Simulation summary

HfSSe9Sn4, As-for-Se substitution (AsSe) (site 2 of 9) in a sheet, 1 in 18; r2SCAN meta-GGA (remark: doubtful); work function 6.03 eV
PdRh2 (space group P-3m1), (0001)-oriented surface, 19.8 Å film; r2SCAN meta-GGA; nearest-neighbor distance averaged over all atoms 2.681 angstrom; separation of the film's two opposite outermost atomic planes 17.64 angstrom; separation of the closest pair of atoms 2.649 angstrom
Cu2GaY2 (space group Cmmm); HSE06 hybrid DFT (remark: doubtful: it includes the strain energy of another functional's geometry); heat of formation -0.43 eV atom⁻¹
Al6Cu2Ru (space group P-3m1); r²SCAN+SOC (remark: doubtful); density of states within about 0.2 eV of the Fermi energy 0.366 states/eV per atom
Sc3In2Al (space group P4/mmm), Ge substituting for In, 1 in 8; DFT (PBEsol); substitution energy E_sub -0.16 eV
ordered Cd0.5Hg0.25Mg0.125Zn0.125Te (space group P1); AM05; electron effective mass m* 0.05 m0
CrTi2 (space group I4/mmm), (101)-oriented surface, 8.7 Å film; r2SCAN meta-GGA; calculated bandgap energy 0.00 eV
Co3GeNiSi (space group Pmn21); r2SCAN meta-GGA; calculated bandgap energy 0.00 eV
Ga3Y4Zn (space group Imm2), (100)-oriented surface, 9.9 Å film; BEEF-vdW (remark: doubtful: it includes the strain energy of another functional's geometry); surface energy σ 1.21 J m⁻²
GaMnNiRu (space group F-43m); DFT (PBEsol); Debye temperature from elastic constants 430.5 K
Ta2Pd9Au (space group P4/mmm), neutral Pd vacancy (site 4 of 4), 24-atom cell; OFR2; density of states within about 0.4 eV of the Fermi energy 0.365 states/eV per atom
BaZnIn3 (space group I4mm), Hg substituting for Zn, 1 in 5; HSE06 hybrid DFT; density of states within about 0.4 eV of the Fermi energy 0.317 states/eV per atom
Co2Ge2Ni (space group Pmma), Ga-for-Co substitution (GaCo) (10-fold site), 1 in 12; DFT (PBEsol); density of states within about 0.4 eV of the Fermi energy 0.666 states/eV per atom
Ba2Ga3Sn5 (space group C222), Al substituting for Sn (site 1 of 4), 1 in 15; HSE06 hybrid DFT; substitution energy E_sub 0.22 eV
AlGaMgO4 (space group Cm); r2SCAN meta-GGA; average nearest-neighbor distance around Al (CN = 4) 1.900 angstrom; average nearest-neighbor distance around Ga (CN = 4) 1.927 angstrom
MgNiO3 (space group Pnma); r2SCAN meta-GGA; heat of formation -1.66 eV atom⁻¹
Sn7Ge2Si7 (space group P2), Sb substituting for Sn (site 4 of 5), 1 in 14; r2SCAN meta-GGA; substitution energy E_sub 0.67 eV
CoSiTa (space group F-43m), W-for-Ta substitution (WTa), 1 in 8; PET-OMat-S (machine-learned potential); substitution energy E_sub 1.16 eV
Ni5Ga2Sb (space group I4/mmm), neutral Ga-on-Sb antisite, 32-atom cell, from the pure elements; r2SCAN meta-GGA; energy of formation -0.51 eV
MgSbZr (space group P4/nmm), (001)-oriented surface, 14.7 Å film; HSE12+SOC; calculated bandgap energy 0.00 eV
δ-Pd2Al3 (space group P-3m1); r2SCAN meta-GGA; density of states within about 0.4 eV of the Fermi energy 0.222 states/eV per atom
As3B2In2Sb (space group Cm), (010)-oriented surface, 3.7 Å film; MACE-MPA-0 (machine-learned potential); surface energy σ 0.28 J m⁻²
delafossite CoO2Pd, Fe-for-Pd substitution (FePd), 1 in 7; DFT (PBEsol); substitution energy E_sub 0.03 eV
ordered InAs0.25Sb0.75 (space group C2/m), (010)-oriented surface, 8.3 Å film; PET-OMat-S (machine-learned potential); surface energy σ 0.34 J m⁻²